Crystal & Theory & Remark & Vibrational thermal conductivity at 100 K in the Allen–Feldman model [W m⁻¹ K⁻¹] & Vibrational thermal conductivity at 150 K in the Allen–Feldman model [W m⁻¹ K⁻¹] & Vibrational thermal conductivity at 200 K in the Allen–Feldman model [W m⁻¹ K⁻¹] & Vibrational thermal conductivity at 250 K in the Allen–Feldman model [W m⁻¹ K⁻¹] & Vibrational thermal conductivity at 400 K in the Allen–Feldman model [W m⁻¹ K⁻¹] & Vibrational thermal conductivity at 500 K in the Allen–Feldman model [W m⁻¹ K⁻¹] \\
\hline
Si-Al-Zr-O-N glass (cation ratio Si:Al:Zr = 56:37:7, N/(N+O) = 0.06) & r2SCAN+rVV10 & a learned potential made the glass; this method failed its lab check; its conductivities tend to be low & 0.435 & 0.635 & 0.781 & 0.889 & 1.08 & 1.15 \\